Simulation summary

| crystal | space group | method | remark | mixing energy relative to RuIn$_{3}$ and RuAl$_{3}$ in the P42/mnm structure [meV/atom] |
|---|---|---|---|---|
| Ru$_{4}$Al$_{9}$In$_{3}$ | P2/m | optB88-vdW | doubtful: it includes the strain energy of another functional's geometry | 44.05 |